First-principles data

When ScCu2AlO4 (C2/m) is calculated with DFT (PBEsol) (remark: doubtful), the direction-averaged hole mass m_h (harmonic mean) is 5.774 m0.

We ran DFT (PBE) on monoclinic VWO4 (P21/c, monoclinic) (↑↓↑↓ spin stacking of (001) planes) and found that its mean atomic volume is 10.9 Å3/atom.

We ran LAK on cubic Fe4NbHf (F-43m, cubic) (remark: doubtful: it includes the strain energy of another functional's geometry) and found that its ΔH_f is 0.02 eV atom⁻¹.

When EuSnNAs (P3m1) is calculated with SevenNet-0 (machine-learned potential), the elastic modulus C44 is 4.73 GPa, the Voigt-Reuss-Hill Poisson ratio ν_VRH is 0.453, the speed of sound (longitudinal, polycrystalline) is 3.037 km s⁻¹, the polycrystalline shear wave velocity is 0.893 km s⁻¹ and the Debye temperature derived from elastic moduli is 105.9 K.

Experiment gives unstrained ScPt (CsCl type, Pm-3m) a band gap of 0 eV (a metal, no gap). When ScPt (Pm-3m) (on the lattice of ScAg) is calculated with revPBE, the calculated band gap E_g is 0.00 eV.

We ran DFT (PBE) on a 2D sheet of W3MoSe6Te2 (uniaxially strained in-plane by +2%, normal to a shortest lattice vector, remaining dimensions unchanged) (remark: doubtful) and found that its ionization energy is 4.81 eV.

We ran rev-vdW-DF2 on tetragonal SnCdSe2 (P4mm, tetragonal) (remark: doubtful) and found that its density of states N(E) averaged over approximately E_F ± 0.2 eV is 0.228 states/eV per atom.

When trigonal TiS2 (P-3m1, trigonal) ((0001) plane strained biaxially by -2.4%) is calculated with DFT-LDA, the density of states N(E) averaged over approximately E_F ± 0.2 eV is 0.240 states/eV per atom, the mean carrier speed at the Fermi energy is 4.588 10⁵ m/s, the energy relative to the unstrained structure is 13.02 meV per atom and the ⟨σ_∥⟩ (tension positive) is -5.124 GPa.

When monoclinic Mo3NbO8 (C2/m, monoclinic) is calculated with DFT (PBEsol), the wavenumber of the lowest-lying optical phonon at the Brillouin zone centre (negative if imaginary) is -378.8 cm-1.

When GeSi2 (P-3m1) is calculated with SevenNet-0 (machine-learned potential), the mean atomic volume is 21.3 Å3/atom.

When rhombohedral NbBGe2 (R3m, rhombohedral) (with the lattice vectors of VBGe2) is calculated with DFT (PBEsol), the calculated band gap E_g is 0.00 eV.

As measured, FeCo (wairauite, Pm-3m) has a density of 8.2 g/cm³. We ran DFT (PBE) on orthorhombic FeCo (Imma, orthorhombic) (relaxed from C2/m) and found that its mass density is 8.313 g/cc, its average nearest-neighbor distance ⟨d_NN⟩ is 2.452 Å, its a-axis length is 2.833 Å, its lattice parameter b is 4.013 Å, its lattice parameter c is 8.067 Å and its minimum nearest-neighbour distance for Co is 2.452 Å.

We ran PBE+U on K3Mn2F9 (P1) and found that its ΔH_f is -2.94 eV atom⁻¹.

When orthorhombic CuAg2Sb (Pmn21, orthorhombic) is calculated with PET-OMAD-S (machine-learned potential), the wavenumber of the lowest-lying optical phonon at the Brillouin zone centre (negative if imaginary) is 50.47 cm-1.

When SnPbSeTe (P4/mmm) is calculated with DFT (PBEsol), the wavenumber of the lowest-lying optical phonon at the Brillouin zone centre (negative if imaginary) is -71.42 cm-1.

We ran DFT (PBEsol) on orthorhombic TaLaN2O (Fmmm, orthorhombic) (uniaxial [010] strain of +1%) (remark: doubtful) and found that its direction-averaged hole mass m_h (harmonic mean) is 0.297 m0.